Compound; Space group; Case; Method; Remark; Result; experiment
Li7AgGa8Te16; P-4; hydrogen interstitial; the study of a defect (r²SCAN, against HSE06's band edges); -; E_f(defect) at EF = (EV + EC)/2 for the most favorable chemical potentials 1.88 eV; -
Sc2CuS; Cmcm; (010) surface; r²SCAN+rVV10; -; E_vac − EF 3.26 eV; -
Al2Nb6O11; P-3m1; -; HSEsol; -; E_form -2.69 eV/atom; -
Ni5Sn; C2/m; -; r2SCAN; -; "ρ_calc 9.58 g/cm^3; energy above the convex hull of competing phases 56 meV atom⁻¹; E_coh 4.45 eV/atom; density of states at the Fermi level 1.05 per eV per atom"; -
CaO2; C2; no spin; r2SCAN; -; "ρ_calc 3.20 g/cm^3; E_coh 4.70 eV/atom"; CaO2 (I4/mmm): density = 3.23 g/cm³
Li3Ta8Ir8Al3Sn5; Pmm2; (100) surface; PBEsol; may be polar; E_surf 2.40 J m-2; -
MgBe2N2; P-3m1; -; a search for surface states (r²SCAN); -; theoretical band gap of the surface at the semilocal level 3.12 eV; -
RbInAs; P21/c; -; r²SCAN+rVV10; -; volume 32.6 A^3/atom; -